Simulation summary

- 3-atom Ta cluster on the TiN(111) surface terminated with a monolayer of NH substituting for the next N layer, lowest form found, including any reaction with the surface: r²SCAN+rVV10 (remark: this method missed its lab check; it reacts with the surface, and a lower structure may well be missing; an idealized termination) binding energy per atom against isolated adatoms (positive if bound) -0.44 eV, energy per atom relative to the bulk metal 0.39 eV, binding energy per atom against free atoms (positive if bound) 7.91 eV
- L12 Cu3Pd (space group Pm-3m), r2SCAN structure: HSE06 + Boltzmann transport with a constant mean free path (remark: the same calculation in r2SCAN missed its lab check) ordinary weak-field Hall coefficient at 295 K (negative if electron-like) -0.218 ×10⁻¹⁰ m³/C
- amorphous InGaZnO4 quenched at 270 K/ps, O atom (bonded to 2 In and 1 Ga at 1.82 to 2.18 Å), defect-free, quenched sample 1: HSE06 on r²SCAN geometries (remark: such values missed their lab check; a learned potential made the glass) quadrupole coupling C_Q of ¹⁷O 6.15 MHz
- clean GaSb (110) facet, reaction N (adatom) + Sb (top layer) → N (top layer) + Sb (adatom) (an adatom's exchange into the top layer), 1.58 nm² cell: RPBE//r²SCAN+rVV10 (remark: not checked against measurements; other bonds change too) activation barrier 0.51 eV, reverse barrier 0.32 eV
- P + Bi system (two neutral atoms in free space), lowest electronic state found: scalar-relativistic r²SCAN highest occupied orbital energy (0.7 Å apart) -3.58 eV, highest occupied orbital energy (0.8 Å apart) -3.23 eV, highest occupied orbital energy (0.9 Å apart) -3.28 eV, highest occupied orbital energy (1 Å apart) -3.48 eV, highest occupied orbital energy (1.1 Å apart) -3.73 eV, highest occupied orbital energy (1.2 Å apart) -4.02 eV
- a free-standing (011) film of 8 cation layers cut from polar orthorhombic (Pca21) ZrO2, polar axis c, with 1 × (O replaced by 2 Cl) on each face per 38 Å² cell, faces named by its polarization as cut: r²SCAN+rVV10 (remark: not checked against measurements; the film left that phase as it relaxed, and what it became depends on the search) change from the bulk in the spacing between cation layers 7 and 8 (counted from the polarization's positive face) -14.9 %
- a-InGaZnO (In:Ga:Zn = 1:3:2), In atom (bonded to 5 O; 3.78 Å from the defect) at an O vacancy holding one H (charge -1; as H on metal; the missing O was bonded to 2 In and 1 Ga; nearest metals In at 1.4 Å, In at 1.8 Å, Ga at 2.3 Å, Zn at 3.4 Å and Zn at 3.4 Å): DFT-r2SCAN (remark: such values missed their lab check, which had only other elements; a learned potential made the glass; metals trap two of the electrons, and in HSE06 such forms are almost never as stable as charge +1) quadrupole coupling C_Q of ¹¹⁵In 224 MHz, field-gradient asymmetry η 0.25
- amorphous In-Ga-Zn oxide (In:Ga:Zn = 1:3:6), O atom (neighbours Ga at 1.87 Å (which has 4 O), Zn at 2.07 Å (4 O), Zn at 2.07 Å (4 O), In at 2.24 Å (5 O)), defect-free, quenched sample 3: r²SCAN ΔSCF (remark: not checked against measurements; a learned potential made the glass) core-level O 1s binding-energy shift (relative to its element's mean in the defect-free film) 0.11 eV
- second transition state in the aqueous cleavage of the Zn-O bond of Zn(OH)(H2O)2-OZn(OH)(H2O)2 (a cluster model of an oxide of In, Ga, Zn or Sn, such as IGZO or ITO) by H3PO4, 3 further explicit waters, etchant at 1 mol/L, a path on which the metal first binds the new group; at this point: Zn-O breaks: ωB97M-V/SMD//B3LYP-D4 intrinsic atomic orbital charge on the central Zn 1.56 e, intrinsic atomic orbital charge on the leaving O -1.08 e
- ZrO2:Ba (Pca2₁, 6.25% cation-site substitution, 3.12% of O sites vacant for charge balance), (111) film at 0% biaxial strain, one quasi-random Zr30Ba2O62 cell, single domain, axis 1 the long one and 3 along the polarization as counted from fluorite: r²SCAN+rVV10 clamped-ion piezoelectric constant e33 0.56 C/m², internal-strain part of the piezoelectric constant e33 -2.30 C/m², clamped-ion elastic constant C33 391 GPa
- Si–N bond-breaking reaction between H2PO4⁻ and a cluster mimicking silicon nitride (Si(NH2)3-NH2) under aqueous conditions, 3 further explicit waters, etchant at 1 mol/L, associative path: r²SCAN-D4/SMD//B3LYP-D4 (remark: this method missed its lab check; ωB97M-V's Si-N barriers are far below those from measured etch rates) Gibbs energy barrier at 25 °C (largest rise from the reactants or any minimum reached first) 26.8 kJ/mol, log10 of the Eyring rate per bond in s⁻¹ (25 °C, 1 mol/L of etchant) 8.1
- dried amorphous SiO2 with strained, exposed Si sites, 1.4 free OH/nm² and adsorbed SiHCl3, coverage 0.69 per nm², reacted: split into SiCl3 (on O) and H (on Si), 1 Si-H bond opened: RPBE-D3//r²SCAN+rVV10 (remark: the same calculation in r2SCAN+rVV10 missed its lab check; one small patch, and a learned potential made the glass; the surface is metastable, as it has a lower form; other products may be lower) reactive adsorption energy from the gas (negative if exothermic) -1.49 eV
- anatase TiO2, rhodium replacing titanium: r²SCAN with HSE06 band edges (remark: less sure for a partly filled d or f shell; the carriers may be the host's own; a charge may not be stable; the host's gap is unsure) transition level above valence band (+3/+2) 0.49 eV, transition level below conduction band (+3/+2) 3.14 eV
- amorphous In-Ga-Zn oxide (In:Ga:Zn = 2:1:1), O atom (bonded to 3 In and 1 Zn; 3.10 Å from the defect) at interstitial H (charge -1; as H on metal; nearest metals In at 1.8 Å, Ga at 2.4 Å, In at 2.6 Å, In at 3.2 Å and Zn at 3.4 Å): LAK on r²SCAN geometries (remark: such values missed their lab check; a learned potential made the glass; usually not the lowest form at this charge; includes a lasting rearrangement of the glass) quadrupole coupling C_Q of ¹⁷O 2.72 MHz
- a-HfO2 with a surface OH coverage of 6.7 per nm², reaction OH* + tBuCOOH → O2CtBu* + H2O (tBuCOOH = pivalic acid), 1.19 nm² cell, gas at 10 Pa: transition-state theory on HSE06-D3(BJ)//r²SCAN+rVV10 (remark: r2SCAN+rVV10 missed its lab check on sticking probabilities; an upper limit; no saddle was found; one patch of a glass that a learned potential made; other bonds change too; with estimated vibrations) log10 of the net rate per site in s⁻¹, ignoring competing reactions (150 °C) 4.4, log10 of the net rate per site in s⁻¹, ignoring competing reactions (250 °C) 4.4, log10 of the net rate per site in s⁻¹, ignoring competing reactions (350 °C) 4.3, log10 of the net rate per site in s⁻¹, ignoring competing reactions (450 °C) 4.3
- GaN(0001) after 5.7 HF per nm² adsorb on a surface having three Ga–OH and one Ga–H2O per four top-layer Ga atoms, 1.05 nm² cell: r²SCAN+rVV10 (remark: a rebuilt layer, which a real surface needn't reach; the polar slab has an unscreened field; the starting surface has a lower form) mean Bader charge before the modification (lifted surface Ga bonded to 3 F of the added atoms) 1.74 e, mean Bader charge after the modification (lifted surface Ga bonded to 3 F of the added atoms) 2.13 e
- gas-phase dissociative ionization e⁻ + Si(iBu)Cl2 → SiCl2⁺ + iBu + 2 e⁻: r²SCAN-D4//ωB97X-D3(BJ) (remark: not checked against measurements) thermochemical threshold energy at 0 K 11.35 eV
- a-In-Zn-O (cation ratio In:Zn = 1:3), O atom (bonded to 4 Zn; 3.92 Å from the defect) at interstitial H (charge +1; as a hydroxyl; nearest metals Zn at 2.3 Å, Zn at 2.3 Å, Zn at 2.5 Å, Zn at 2.5 Å and In at 2.6 Å): LAK on r²SCAN geometries (remark: such values missed their lab check; a learned potential made the glass) quadrupole coupling C_Q of ¹⁷O 3.91 MHz
- ZnCl2(s) (space group Pna21), etch reaction ZnCl2(s) + N2H4(g) → ZnCl2(N2H4)(g): HSE06-D3(BJ)//r²SCAN+rVV10 (remark: only r2SCAN+rVV10 has a lab check's verdict) overall reaction energy per atom removed 0.60 eV
- the gas-phase protolysis TiBr4 + (CH3)3CNH2 → Ti((CH3)3CNH)Br3 + HBr: PW6B95-D3(BJ)//ωB97X-D3(BJ) (remark: the same calculation in ωB97M-V missed its lab check on transition metals' reaction enthalpies) reaction enthalpy at 298 K 38.0 kJ/mol
- 4H-SiC (space group P6_3mc), boron replacing silicon neighboring phosphorus replacing silicon, 4H polytype, charge 0, on the Si site with 4 C at 1.89 to 1.90 Å and the Si site with 4 C at 1.88 to 1.89 Å, atom: P with 4 C at 1.82 to 1.84 Å, part of the defect: DFT-r2SCAN Bader charge of P (ground state) 2.26 e
- Ni (space group Fm-3m), adsorbed atomic S on the (111) surface, unreconstructed, with the A step (close-packed, with a square microfacet), on the vicinal (557) surface with terraces 12.0 Å wide, one S per 7.3 Å of step, with S at the step, bonded to 2 Ni of the step's foot, 2 Ni of the step's edge and 1 Ni of the terrace: r²SCAN+rVV10 on rescaled PBEsol geometries (remark: not checked against measurements; a single point with large forces left, so relaxing it would change the energy) energy relative to its best terrace site -0.61 eV
- non-crystalline MgSiO3, reaction Si-O + H2O → Si-OH + H-O of one molecule with one Si-O bond, at one 1.55 Å bond picked for a low transition state, with the attacked Si bonded to 4 O, and the leaving O to 1 Si and 1 Mg at an angle of 151° to the bond: PBE0-D3(BJ) on r²SCAN+rVV10 geometries (remark: the same calculation in r2SCAN+rVV10 missed its lab check on reaction energies; a learned potential made the glass; other bonds change too; the search is unsure in glasses with a metal; the attacked bond doesn't fully break) reaction energy (from the free gas and the empty glass, negative if favourable) -0.31 eV
- pristine α-Al2O3(0001), Si atom (bonded to H and 3 Cl, and to O of the surface) of intact adsorbed SiHCl3, coverage 0.73 per nm²: r²SCAN ΔSCF on r²SCAN+rVV10 geometries (remark: not checked against measurements; at best metastable, as a reacted form is lower; a bond of the surface opens) core-level Si 2p3/2 binding-energy shift (relative to Si bonded to H and 3 Cl in gaseous SiHCl3) -0.76 eV, initial-state part of the Si 2p3/2 shift (relative to Si bonded to H and 3 Cl in gaseous SiHCl3) 0.44 eV, final-state (screening) part of the Si 2p3/2 shift (relative to Si bonded to H and 3 Cl in gaseous SiHCl3) -1.20 eV